Calculated properties

N_O in a-InGaZnO₄ (cooling rate 270 K/ps), charge -1, as a nitride ion, with N bonded to Zn at 1.86 Å, Zn at 1.93 Å, Zn at 1.93 Å, In at 2.04 Å
functional: r2SCAN
remark: a learned potential made the glass
ω_max of the defect (harmonic, host fixed): 753 cm⁻¹
Bader effective charge of that N: -1.52 e